Simulation summary

| Compound | Space group | System | Theory | Remark | Result |
|---|---|---|---|---|---|
| NdCr(BO3)2 | R-3 | (01-12) surface | DFT (r2SCAN) | - | surface energy per unit area 1.1 J/m² |
| Ba1 Nb2 O4 | Pmmn | - | hybrid DFT (HSE06) | - | calculated energy gap 1.5 eV |
| Sb3 Te4 | R-3m | - | DFT (r2SCAN) | - | signed spin polarisation of the current (majority +, minority −) 0.00 %; lowest Drude plasma frequency in any crystal direction 4.28 eV; maximum directional plasma frequency ωp,max 5.98 eV; ρλ figure of merit 15.3 10⁻¹⁶ Ω m²; resistivity times electron mean free path along the axis where the product is smallest 13.1 10⁻¹⁶ Ω m²; resistivity times electron mean free path along the axis where the product is largest 22.6 10⁻¹⁶ Ω m² |
| Cu1 Ni1 O2 | Cmmm | carriers: holes | HSE06 with spin-orbit coupling where it matters, averaged at 300 K | without spin-orbit coupling | HSE06 mean hole effective mass mh* 0.88 m_0 |
| Bi1 O3 Sb1 | P4₁ | - | DFT (r2SCAN) | - | volume per atom 16 Å³ per atom |
| I1 Sb1 Te2 Zn4 | I-42m | temperature: 900, bands: hse06, carriers: electrons, doping: 19 | perturbation theory (r2SCAN) | - | AMSET input high-frequency relative permittivity 7.8 |
| La2 O10 Se3 | C2/c | - | DFT (r2SCAN) | - | volume per atom 15 Å³ per atom |
| In3Te | R-3m | - | r2SCAN+rVV10 | - | calculated energy gap 0.0 eV |